Computed values

| Formula | Case | Theory | Remark | Relaxation volume in charge state +1 with the Fermi level at the valence band maximum [Å^3] | Relaxation volume for q = +1, EF at the CBM [Å^3] |
|---|---|---|---|---|---|
| low quartz (silica) | (B(Si) + Li(i)) complex, most stable geometry for each charge state | DD-r2SCAN | not checked against measurements | -0.6 | 20.1 |